DFT results

Crystal	Symmetry	Case	Method	Remark	Result
SrRuO3 (strontium ruthenium oxide)	P2_1/m	(001) facet, outermost layer O, subsurface Sr	r2SCAN meta-GGA	-	surface energy 1.33 J/m²
MgMnIn4Se8	R3m	(0001) surface, ending in 1.5 Se (out of 4 Se) over In	r²SCAN+rVV10	-	work function 5.77 eV
4H-SiC	P63mc	vacancy of Si next to a vacancy of Si	HSE06 hybrid DFT	v_Si–v_Si(-1) can rearrange into a lower defect; the host may rearrange around v_Si–v_Si(-1); another spin is within 0.1 eV	net spin moment (charge -1) 3 μB
Ge	-	diffusion of interstitial In, +1 charge state	r2SCAN meta-GGA	-	migration barrier (in all three dimensions) 1.23 eV
YWB4 (yttrium tungsten boride)	Pbam	(100) facet, outermost layer B (out of YWB), subsurface B, YW (out of YWB), B, B, B, B, YWB, B, B, YWB and B	r2SCAN meta-GGA	-	outer atoms move out from slab middle (B) -0.26 Å
MgZnSe2 (magnesium zinc selenide)	Pmn2_1	F replacing Se, Wyckoff site 2a, x = 0, y = 0.87, z = 0.24	r²SCAN+rVV10 with HSE06 band edges	-	unpaired electrons (charge +1) 0.00; unpaired electrons (charge 0) 1; unpaired electrons (charge -1) 0.00
intermetallic SrSn3	R-3m	copper dissolved at low concentration	r2SCAN meta-GGA	it replaces Sn	heat of solution at saturation 0.70 eV; change of volume -3.3 Å³ per solute atom
Ti0.5Pb0.5O2	P4_2/mnm	random mixed crystal	r2SCAN meta-GGA	-	mixing energy 48.7 meV/atom; interaction parameter 0.584 eV per shared site; density 7.21 g/cm³; volume above Vegard's law 0.7 %